[r²SCAN ΔSCF on r²SCAN+rVV10 geometries] bare Cu(111), surface Cu atom (bonded to 9 Cu, and to C of the adsorbate; 0.1 Å above the adsorbate-free surface's top heavy atom) beside reacted LaCp3 (split into C10H10La (on Cu) and C5H5 (on Cu)), coverage 1.14 per nm² (remark: its lab check passed, but had no case like this; other products may be lower): Cu 2p3/2 core-level binding energy (CLBE, Fermi-level reference, aligned to one measured peak) = 932.75 eV, Cu 2p3/2 chemical shift referenced to the substrate's own Cu 2p3/2 line = -0.05 eV, initial-state component of the Cu 2p3/2 binding energy shift with respect to the substrate line = -0.06 eV, final-state contribution to the Cu 2p3/2 core-level shift relative to the substrate peak = 0.01 eV